Computed values

Hg$_{4}$PbS$_{3}$Se$_{2}$ (No. 12)
functional: DFT (LDA)
remark: doubtful: it includes the strain energy of another functional's geometry
formation energy: -0.23 eV atom⁻¹

AlSc$_{2}$Mg (No. 225)
functional: AM05
electronic DOS in a window of about ±0.2 eV centered on the Fermi energy: 0.645 states/eV per atom
average v$_{F}$: 3.284 10⁵ m/s